First-principles data

- N on O's site near the interface of amorphous HfO2 on amorphous InGaZn4O7, 5.5 Å into the amorphous HfO2 from interface 2, at a site bonded to 4 Hf: HISS (remark: one site in one model; includes a wider rearrangement of the stack; not converged with the cell's size; the same calculation in HSE06 missed its lab check) Et − Ev (+5/+4), a-InGaZn4O7 2.71 eV, Et − Ev (+4/-1), a-InGaZn4O7 2.87 eV
- nitrogen substituting for oxygen near the interface of amorphous Al2O3 on amorphous InGaZn4O7, layer: amorphous Al2O3, distance from interface 1: 0.8 Å, bonded atoms: 2 Al + 1 Zn: TASK (remark: one site in one model; one charge is only metastable; the glass itself may hold the carrier; the same calculation in HSE06 missed its lab check) Et − Ev (+1/0), a-InGaZn4O7 -0.65 eV